Calculated properties

With MACE-MPA-0+D3(BJ) (machine-learned potential), we obtain for Pb2HfTiO6 (space group Fm-3m) a lowest optical phonon at the zone centre (negative if imaginary) of -129.6 cm⁻¹.
With HSE, we obtain for LaCu5 (space group F-43m) a lowest optical phonon at the zone centre (negative if imaginary) of 84.73 cm⁻¹.